DFT results

Compound, Symmetry, Case, Method, Remark, Formation enthalpy [eV/atom]
K2Hg2SO3Cl4, P21/m, -, TM, doubtful: it includes the strain energy of another functional's geometry, -1.3
Hf2Ti2N3, C2/m, -, DFT-HSE06, doubtful: it includes the strain energy of another functional's geometry, -1.7
CoNiGe, P-62m, -, r2SCAN+rVV10, doubtful: it includes the strain energy of another functional's geometry, -0.1
BaThSb2, R-3m, -, DFT-r2SCAN, -, -1.3
Cd3ZnTe2Se2, C2, -, rMS-RPBEl, -, -0.5
Cs3RbOBr2, Immm, -, DFT-PBEsol, -, -1.5
ordered In0.75Ga0.25Se, Pm-3m, -, GAM, -, -0.2
SiC3O8, C2, -, DFT-r2SCAN, -, -1.4
SrLa5Ag6, Cmmm, -, SOGGA, doubtful: it includes the strain energy of another functional's geometry, -0.2
CaBi2O4, R-3m, -, mBEEF, doubtful: it includes the strain energy of another functional's geometry, -1.8
Ni2CuAl2, R3m, -, DFT-PBEsol, -, -0.3
W2ReS4Se2, Cm, "sheet, 1 layer", DFT (LDA), doubtful: it includes the strain energy of another functional's geometry, -0.6
Ti3V2N4, C2/m, -, PET-OMat-S (machine-learned potential), -, -1.5
BaLaNiO4, Cmcm, -, r2SCAN-L, doubtful: it includes the strain energy of another functional's geometry, -2.5
Ga4Ge4TeS3, Pm, -, rev-vdW-DF2, -, -0.4
ScIrCoSn, F-43m, -, DFT-HSE06, doubtful: it includes the strain energy of another functional's geometry, -0.8
Fe5Co, P-3m1, -, DFT-HSE06, doubtful: it includes the strain energy of another functional's geometry, -0.1
MoPd3Se8, R-3, -, DFT-HSE06, "doubtful: a missing or small moment may come from starting with too little spin, or none", -0.3
BiGaO3, Pnma, -, r2SCAN+D3(BJ), -, -1.7
SrMgHfPt2, I-4m2, -, DFT (LDA), doubtful: it includes the strain energy of another functional's geometry, -0.8
Zn3NiO4, Cmmm, -, RPA@r2SCAN, not the ground state, -1.5
Ba6Ni2S3O5, C2, -, DFT-PBEsol, -, -1.9
KNa2Sb, Fm-3m, -, vdW-DF-cx, doubtful: it includes the strain energy of another functional's geometry, -0.5
LaYBi2, R-3m, -, DFT-PBEsol, -, -1.0
ordered MgS0.8Te0.2, I4/m, -, DFT-HSE06, -, -1.4
LaInOSe2, P4/nmm, -, N12, doubtful: it includes the strain energy of another functional's geometry, -1.8
Mn2Ni2PdCu, I4/mmm, -, DFT-PBEsol, -, 0.0
CaPb2O2Cl2, C2/m, -, rVV10, -, -1.9
Cs2KRbMg2Cd2Sb4, Fmm2, -, PBEsol+D3(BJ), -, -0.5
MgHgZn6S4Se4, Fmm2, -, DFT-HSE06, -, -0.9
PbSn3Se4, Cmmm, -, DFT-r2SCAN, -, -0.5
Y2CI2, R-3m, -, rSCAN, doubtful: it includes the strain energy of another functional's geometry, -1.3